Calculated properties

When Ba4PI4Br (space group C2/m, no. 12) (-0.8% (100) biaxial strain) is calculated with HSE, the theoretical bandgap is 2.4 eV.